DFT results

* Cs2KInCl6 (Fm-3m), (110) surface, 15.4 Å film: HSE06 surface energy 0.2 J/m²